bismuth ruthenium lanthanum oxide (Bi2RuLaO6) in R3 / WC (remark: doubtful: it includes the strain energy of another functional's geometry) / formation energy from the elements -1.55 eV atom⁻¹
Cu2Mn6CO in P4/mmm / PBE (remark: doubtful) / formation energy from the elements -0.06 eV atom⁻¹
AlTaO4 in Cmmm, -1% biaxial strain in the (100) plane / PBE / largest Al–ligand distance in the first coordination shell 1.941 Å / strain component in the direction normal to (100) 0.195 %
TaTiGe2 in Immm / MACE-MPA-0 (machine-learned potential) / Θ_D (elastic) 339.0 K
CoBiO2S in Pmm2, at 4.5 GPa / rev-vdW-DF2 / lattice parameter a 3.395 Å / length of lattice vector b 4.196 Å / unit-cell parameter c 4.873 Å / calculated density 7.940 g/cm3 / mean distance to the closest neighbouring atom 2.043 Å / minimum distance from Bi to its nearest neighbors 2.515 Å
t-zirconium(IV) oxide / GW (G₀W₀@PBE) / calculated minimum direct energy gap 5.635 eV; vs measured: ZrO2 (tetragonal, P42/nmc): smallest direct gap = 5.87 eV (film, nanostructure, 5 nm layers in Al2O3 nanolaminate, Al2O3 absorption subtracted, optical transmission and reflection)
KCrO2 in C2/m, +2% biaxial strain in the (100) plane / PBEsol / magnetic moment per atom 0.00 μB/atom
palladium nickel silicide (Pd5NiSi3) in Amm2 / PBEsol / V/N 13.5 Å^3/atom